{"compound": "CrP2O7", "space_group": "P21", "method": "r2SCAN+U and HSE06", "highest infrared-active longitudinal optical mode frequency [cm^-1]": 1267}